We ran PBEsol+D3 on Mg3Te2Cl2 (I213) and found that its lowest optical phonon at the zone centre (negative if imaginary) is 54.21 cm⁻¹.

When La4N2S2Se (C2/m) is calculated with PET-OMat-S (machine-learned potential), the bulk modulus is 59 GPa.

When ClILi2 (I-42d) (+3% biaxial strain parallel to (001)) is calculated with GW (G0W0@r2SCAN), the calculated smallest direct gap is 6.913 eV.

When intermetallic WMn2Pt (P4/mmm) (+1.6% [110] uniaxial strain) is calculated with PBEsol+SOC, the density of states within about 0.2 eV of the Fermi level is 0.829 states/eV per atom, the largest spin moment on one atom is 1.193 μB and the largest orbital moment on one atom, in size is 0.019 μB.